Calculated properties

crystal  system  method  remark  solution energy E_sol of La from hexagonal La2O3, with release of monoclinic HfO2 [eV per La]
freestanding HfO2 membrane with (-111) faces and 6 cation layers, derived from the monoclinic P21/c polymorph  with 2 H2O taken up on each face, doped with 2 La for Hf and 1 O vacancy per 44 Å² cell, dopants in the middle layers  PBEsol on r2SCAN+rVV10 geometries  not checked against measurements  0.961